Crystal; Space group; Case; Functional; Remark; Result
In3AsSe3; Pmn21, No. 31; -; r2SCAN + SOC; The undoped crystal's own electrons and holes change the coefficient by 10 μV/K or more up to 10¹⁸ per cm³ at 600 K and up to 10¹⁹ at 900 K, and the second set's often at heavier doping and lower temperature too. Those values, of which some even have their sign reversed, hang on the gap, and on giving electrons and holes the same relaxation time. r2SCAN usually makes a gap too narrow. HSE06 gives these bands a gap of 1.01 eV; "ratio of electrical conductivity to relaxation time at 300 K without doping 4.7e-05 ×10¹⁸ per Ω m s; ratio of electrical conductivity to relaxation time at 600 K without doping 0.025 ×10¹⁸ per Ω m s; ratio of electrical conductivity to relaxation time at 900 K without doping 0.24 ×10¹⁸ per Ω m s"
Sr3Si2P4; C2/c, No. 15; electrons; HSE06 + SOC; -; "absolute Seebeck coefficient S(T = 600 K) at doping level N = 1e+18 cm⁻³ -535 uV/K; absolute Seebeck coefficient S(T = 600 K) at doping level N = 1e+19 cm⁻³ -340 uV/K; absolute Seebeck coefficient S(T = 600 K) at doping level N = 1e+20 cm⁻³ -171 uV/K; absolute Seebeck coefficient S(T = 600 K) at doping level N = 1e+21 cm⁻³ -64 uV/K"
NaErS2; R-3m, No. 166; -; DFT-r2SCAN; 4f levels left out; "electron-phonon contribution to the band gap temperature coefficient at 300 K (fixed lattice) -0.47 meV/K; fixed-lattice el-ph contribution to ΔEg(ZPR) -168 meV; vibrational correction to the static bandgap at 300 K without lattice expansion -248 meV"
NaIO3; Pnma, No. 62; at 300 K; DFT-r2SCAN; -; "lattice thermal conductivity κL in the a direction 1.5 W/(m·K); lattice thermal conductivity κl in the b direction 1.8 W/(m·K); κL along c 1.5 W/(m·K)"
WMoS4; Cmm2; -; r2SCAN + SOC; The undoped crystal's own electrons and holes change the coefficient by 10 μV/K or more up to 10¹⁸ per cm³ at 900 K, and the second set's often at heavier doping and lower temperature too. Those values hang on the gap, and on giving electrons and holes the same relaxation time. r2SCAN usually makes a gap too narrow. HSE06 gives these bands a gap of 1.49 eV; "thermopower of the undoped material at 600 K assuming DOS-proportional scattering 507 uV/K; thermopower of the undoped material at 900 K assuming DOS-proportional scattering 438 uV/K"
A15 Mo3Pt; Pm-3n, No. 223; -; DFT-r2SCAN; -; maximum phonon wavenumber 261 1/cm
SrAc2H4S2; I4/mmm, No. 139; -; DFT-r2SCAN; without LO-TO splitting; ω_max(Γ) 1039 1/cm
C-type Sc2O3; -; -; DFT-r2SCAN; -; specific heat at constant volume at 298 K 0.681 J/g·K